First-principles data

Within r2SCAN+rVV10, Al2Cl6/α-cristobalite SiO2(101), single-silanol density 4.9 nm⁻² (molecular adsorption, coverage 0.61 nm⁻²) (remark: partly dissociated, with a bond stretched by over 18%; at best metastable, as a reacted form is lower in r2SCAN+rVV10) is found to have a shortest Al(adsorbate)-O(surface) bond length of 1.86 Å, a shortest O-H···Cl hydrogen bond length, from surface H to acceptor Cl of 2.20 Å and a largest adsorption-induced change in Al-Cl bond length of 1.584 Å. Within DFT (r2SCAN), Si on the Ga site adjacent to N on the O site in InGaZnO4 (P2/m) (row-type Ga/Zn arrangement, net charge: +1, defect symmetry: C1) is found to have an average distance between the defect Si atom and 3 neighboring O atoms of 1.668 Å, a N–Si bond length at the defect of 1.756 Å and a net spin magnetic moment of 1 μ_B.